Simulation summary

orthorhombic Sc2MgCo2 (space group Immm, #71); r2SCAN meta-GGA; computed energy band gap: 0.00 eV
monoclinic C19H15N3OS (space group P21, #4); HSE06 hybrid DFT; computed energy band gap: 3.38 eV
Pt3Zn2Al (space group P-3m1); r2SCAN meta-GGA; computed energy band gap: 0.00 eV
TaNbSi2As2 (space group P4mm); r2SCAN meta-GGA; computed energy band gap: 0.00 eV
orthorhombic C3H7CdNO6 (space group Pna21, #33); HSE06 hybrid DFT; computed energy band gap: 6.64 eV
tetragonal La4Rh (space group I41/amd, #141); r2SCAN meta-GGA; computed energy band gap: 0.00 eV
Ba3SnBr2 (space group Immm); HSE06 hybrid DFT; computed energy band gap: 0.00 eV
trigonal Cs3PbGe2Br9 (space group P-3m1, #164); HSE06 hybrid DFT; computed energy band gap: 1.27 eV
monoclinic InTaSe4 (space group C2/m, #12); HSE06 hybrid DFT; computed energy band gap: 0.19 eV
tetragonal Ba2AtBr3 (space group P-4m2, #115); HSE06 hybrid DFT; computed energy band gap: 4.63 eV
Ni2VS4 (space group Imma); HSE06 hybrid DFT; computed energy band gap: 0.00 eV
orthorhombic CaPtGeSi (space group Cmcm, #63); HSE06 hybrid DFT; computed energy band gap: 0.00 eV
Cu2O(SeO3)2 (space group Pba2); HSE06 hybrid DFT; computed energy band gap: 1.63 eV
monoclinic Cr2CoP3 (space group Pm, #6); HSE06 hybrid DFT; computed energy band gap: 0.00 eV
cubic TaFeOsAl (space group F-43m, #216); HSE06 hybrid DFT; computed energy band gap: 1.18 eV
LaY(PO4)2 (space group P-3m1); HSE06 hybrid DFT; computed energy band gap: 6.09 eV
tetragonal Ni3Al2 (space group P4/mmm, #123); r2SCAN meta-GGA; computed energy band gap: 0.00 eV
monoclinic Tm2Te4O11 (space group C2/c, #15); HSE06 hybrid DFT (remark: 4f levels left out); computed energy band gap: 4.62 eV
Tl2ZrI2Cl4 (space group C2/m); HSE06 hybrid DFT; computed energy band gap: 3.23 eV
NbNiTeSe (space group Pmna); HSE06 hybrid DFT; computed energy band gap: 0.00 eV
Ba2CaPdO6 (space group Fm-3m); HSE06 hybrid DFT; computed energy band gap: 0.19 eV
hexagonal YMgGa (space group P63/mmc, #194); r2SCAN meta-GGA; computed energy band gap: 0.00 eV
monoclinic Fe3Al2Si3O12 (space group Cc, #9); HSE06 hybrid DFT; computed energy band gap: 3.91 eV
triclinic K2SnS3 (space group P-1, #2); HSE06 hybrid DFT; computed energy band gap: 3.38 eV
monoclinic V3O7(OH) (space group P21/m, #11); HSE06 hybrid DFT; computed energy band gap: 3.38 eV
Ba3Fe2TeO9 (space group P63mc); HSE06 hybrid DFT; computed energy band gap: 3.85 eV
orthorhombic Hf2Rh5Ge (space group Pbam, #55); r2SCAN meta-GGA; computed energy band gap: 0.00 eV
hexagonal Hf4AuPN2 (space group P-6m2, #187); r2SCAN meta-GGA; computed energy band gap: 0.00 eV
C13H9CuN3O3S2 (space group P-1); HSE06 hybrid DFT; computed energy band gap: 2.59 eV
tetragonal VPd9Al2 (space group P4/mmm, #123); r2SCAN meta-GGA; computed energy band gap: 0.00 eV
monoclinic YbMnF7 (space group P21, #4); r²SCAN+U; computed energy band gap: 1.13 eV
monoclinic K6HF5 (space group C2/m, #12); r2SCAN meta-GGA; computed energy band gap: 5.01 eV